compound & space group & functional & average volume per atom [Å³ per atom] \\
\hline
Rb$_{2}$SnHg$_{2}$Te$_{4}$ & C2/m, no. 12 & HSE & 36.9 \\